First-principles data

## cubic Mo (molybdenum) in Im-3m, diffusion of interstitial Br, highest saddle point for 3D diffusion, Br coordinated by 5 Mo, host Mo displaced from lattice sites
r2SCAN meta-GGA results
shortest Br-Mo distance: 2.25 Å
distance of Br from the nearest ideal Mo site (a vacated one): 1.46 Å
length of Br's hop: 0.64 Å